{"compound": "ZrSnO₄", "space_group": "P2/c, no. 13", "method": "DFT (PBEsol)", "enthalpy of formation [eV/atom]": -2.5}
{"compound": "Cd₂Zn₄S₃Te₃", "space_group": "Cm, no. 8", "method": "MACE-MPA-0 (machine-learned potential)", "min. optical phonon freq. at Γ (imag. as negative) [cm^-1]": 30.55}
{"compound": "Y₆InGaC₂", "space_group": "Fm-3m, no. 225", "method": "DFT (PBEsol)", "average volume per atom [Å³ per atom]": 23}
{"compound": "SiHfO₄", "space_group": "P4/nbm, no. 125", "observed": "SiHfO4 (hafnon, I41/amd): density = 6.97 g/cm³ (calculated from X-ray cell, synthetic)", "method": "DFT (PBEsol)", "remark": "doubtful", "theoretical density [g cm⁻³]": 7.896}